Fm3̄m Ca(111)/P6₃/mmc BaAgSb(101̄0) / r2SCAN+rVV10 (remark: this method failed a lab check: work of separation) / work of separation: 1.03 J/m2